WZrBaN₄ (P2₁/m), (100) slab, film 10.9 angstroms in thickness
functional: HSE06
surface energy: 0.91 J/m²

cubic double perovskite InKCs₂Cl₆, (110) slab, film 15.4 angstroms in thickness
functional: HSEsol+SOC
remark: doubtful: it includes the strain energy of another functional's geometry
surface energy: 0.15 J/m²